Computed values

intermetallic Nb6AuCd (space group Pm-3, No. 200); r²SCAN (remark: the magnetic order is undecided); largest site-resolved magnetic moment: 0.15 Bohr magnetons; saturation magnetization: 0.13 T; absolute spin polarisation at the Fermi level: 0.0 %; lowest energy among non-FM spin configurations, referenced to FM: 1 meV per magnetic atom
Lu2Fe2Ge2C (space group C2/m, No. 12); r²SCAN; largest site-resolved magnetic moment: 2.27 Bohr magnetons; saturation magnetization: 0.00 T; absolute spin polarisation at the Fermi level: 0.0 %
LiNpSiO5 (space group Cc, No. 9); r²SCAN (remark: the magnetic order is undecided); largest site-resolved magnetic moment: 1.80 Bohr magnetons; saturation magnetization: 0.21 T; lowest energy among non-FM spin configurations, referenced to FM: 1 meV per magnetic atom
LiTaCoH5 (space group Imm2); r²SCAN; largest site-resolved magnetic moment: 1.00 Bohr magnetons; saturation magnetization: 0.40 T; absolute spin polarisation at the Fermi level: 72 %; lowest energy among non-FM spin configurations, referenced to FM: 26 meV per magnetic atom
Li4Ti11B6O12 (space group P321, No. 150); r²SCAN (remark: the magnetic order is undecided); largest site-resolved magnetic moment: 0.14 Bohr magnetons; saturation magnetization: 0.01 T; absolute spin polarisation at the Fermi level: 67 %; lowest energy among non-FM spin configurations, referenced to FM: 1.7 meV per magnetic atom
Ca3Co4Ge4 (space group I-43m); r²SCAN; largest site-resolved magnetic moment: 1.04 Bohr magnetons; saturation magnetization: 0.00 T; absolute spin polarisation at the Fermi level: 0.0 %; lowest energy among non-FM spin configurations, referenced to FM: -28.8 meV per magnetic atom
intermetallic Ba3Mg4Cu11 (space group P-3m1, No. 164); r²SCAN; largest site-resolved magnetic moment: 0.07 Bohr magnetons; saturation magnetization: 0.02 T; absolute spin polarisation at the Fermi level: 4 %
LiAg2CoF6 (lithium silver cobalt fluoride) (space group C2/m, No. 12); r²SCAN+U; largest site-resolved magnetic moment: 3.12 Bohr magnetons
Mn3Pd3Ge2As (space group P-62m); r²SCAN; largest site-resolved magnetic moment: 3.89 Bohr magnetons; saturation magnetization: 0.88 T; absolute spin polarisation at the Fermi level: 6 %; lowest energy among non-FM spin configurations, referenced to FM: 75 meV per magnetic atom
intermetallic TcOsAl2 (space group Fm-3m, No. 225); r²SCAN; largest site-resolved magnetic moment: 0.58 Bohr magnetons; saturation magnetization: 0.00 T; absolute spin polarisation at the Fermi level: 0.0 %; lowest energy among non-FM spin configurations, referenced to FM: -7 meV per magnetic atom
KMn4As3 (potassium manganese arsenide) (space group R-3m, No. 166); r²SCAN+rVV10; largest site-resolved magnetic moment: 4.09 Bohr magnetons; saturation magnetization: 0.00 T; lowest energy among non-FM spin configurations, referenced to FM: -311 meV per magnetic atom
SrPaPd2P2 (strontium protactinium palladium phosphide) (space group P-3m1, No. 164); r²SCAN (remark: the magnetic order is undecided); largest site-resolved magnetic moment: 0.61 Bohr magnetons; saturation magnetization: 0.00 T; absolute spin polarisation at the Fermi level: 0.0 %; lowest energy among non-FM spin configurations, referenced to FM: -3.7 meV per magnetic atom